Q: What does r2SCAN+rVV10 give for BaLaAuSe3 (space group Cmcm)?
A: The effective hole mass parallel to a is 0.36 m_0, the hole mass parallel to the c-axis is 1.2 m_0 and the b-axis hole mass mh,b is 1.3 m_0.

Q: What does DFT (r2SCAN) give for TaV3Mo4 (space group Pmmm)?
A: The minimum vanadium–molybdenum bond distance d_min is 2.60 Å and the minimum tantalum–molybdenum bond distance d_min is 2.70 Å.

Q: What does DFT (r2SCAN) give for Sn₂Ag₂Y (space group I4/mmm)?
A: The bulk resistivity times mean free path along the axis where the product is largest is 26.6 ×10⁻¹⁶ Ω m².

Task: estimate the r2SCAN+U result for double perovskite CoSr₂TeO₆.
Answer: elastic modulus c11 228 GPa, elastic modulus c12 83.3 GPa, elastic modulus c13 124 GPa, elastic modulus c22 227 GPa, elastic modulus c23 94.7 GPa and elastic modulus c33 196 GPa